- cubic barium titanium oxide in #221, substitutional Ni impurity at the Ti site, 1 out of 8: LDA a-axis length 3.923 angstrom, average nearest-neighbor distance at the 6-coordinate dopant site 1.926 angstrom, volume change per atom -1.249 %